Simulation summary

Within rev-vdW-DF2, RuH2(PF3)2(ads) on RuAl(110) with Al/Ru termination (remark: a bond is so stretched that an adsorbate may be little more than its pieces; a ligand is bound by another atom than usual) is found to have a closest Ru(ads)–Al(surf) contact of 2.50 Å, a minimum Ru(ads)-Ru(surf) bond distance of 2.56 Å, a closest P(ads)–Ru(surf) contact of 2.17 Å, a closest H(ads)–Ru(surf) contact of 1.72 Å, a length of the longest F-P bond within the adsorbed species of 1.66 Å and a d_Ru–P of the adsorbed species of 2.20 Å.